Computed values

monoclinic Ag$_5$F$_6$ (C2/m), (010) surface, 9.7 Å film | DFT (PBEsol) | E$_{vac}$ − E$_F$: 5.6 eV
monoclinic AgBi$_2$S$_3$Cl (P2$_1$/m), (010) surface, 4.0 Å film | HSE06@PBE | valence band maximum below the vacuum level: 6.1 eV
CrAsO4 (Pnma) | PBEsol+U | maximum site-projected spin moment: 2.869 μB
tetragonal MgPtIn$_4$ (I4/mcm), (100) surface, 10.3 Å film | DFT (PBEsol) | E$_{vac}$ − E$_F$: 4.0 eV